Computed values

La2MgO4 (Pbam) | r²SCAN | shear elastic modulus: 49 GPa | Young modulus: 129 GPa
(NH4)2K10NaZn6RhF28 (P1) | r2SCAN+rVV10 | shear elastic modulus: 25 GPa | Young modulus: 66 GPa
Y2CrO6 (P42/nnm) | r²SCAN | shear elastic modulus: 24.7 GPa | Young modulus: 69.9 GPa
W$_{2}$Cu$_{4}$BiTlO$_{12}$ (P2$_{1}$2$_{1}$2$_{1}$) | r2SCAN+U | shear elastic modulus: 33 GPa | Young modulus: 80 GPa
MoPbO$_{4}$ (P2$_{1}$/c) | r2SCAN+U | shear elastic modulus: 24 GPa | Young modulus: 60 GPa; vs experiment: MoPbO4 (I41/a): Young's modulus = 66 GPa; MoPbO4 (wulfenite, I41/a): shear modulus = 25 GPa (single crystal, 298 K, isotropic average)
ZrSc$_{2}$N$_{3}$ (Immm) | r²SCAN | shear elastic modulus: 176 GPa | Young modulus: 421 GPa
LiNbO3-type InFeO$_{3}$ | r2SCAN+U | shear elastic modulus: 78 GPa | Young modulus: 206 GPa
AlRb$_{5}$O$_{4}$ (P2$_{1}$/c) | r²SCAN | shear elastic modulus: 10 GPa | Young modulus: 28 GPa